Computed values

Task: estimate the DFT (LDA) result for Zn-doped rocksalt Al0.67Sc0.33N with 12.5% cation substitution and charge-compensating vacancies on 4.17% of the nitrogen sites (fully relaxed Al26Sc16Zn6N46 supercell, one special quasi-random structure) (remark: the same calculation in HSE06 missed its lab check).
Answer: calculated energy gap (counting any defect levels) 0.92 eV

Q: What does hybrid DFT (HSE06) give for wurtzite Al0.67Sc0.33N with Lu on 4.17% of the cation sites (stress-free, one quasi-random Al30Sc16Lu2N48 cell) (remark: this method missed its lab check)?
A: The calculated energy gap (counting any defect levels) is 4.56 eV.

Task: estimate the HSE06 on r2SCAN+rVV10 geometries result for Al-substituted polar orthorhombic ZrO2 with Al on 6.25% of cation sites and 1.56% of the O sites vacant to compensate it (on a (111) polar-phase template at +1% epitaxial strain, in its own energetically favored orientation, one Zr30Al2O63 quasirandom configuration) (remark: not checked against measurements).
Answer: calculated energy gap (counting any defect levels) 5.10 eV

Q: What does DFT (LDA) give for a perovskite (SrTiO3)_4 cell with 1 O missing and Al occupying 2 of the Ti positions (lowest-energy configuration found, relaxed to zero stress, space group P4/mmm) (remark: not checked against measurements)?
A: The calculated energy gap is 2.19 eV.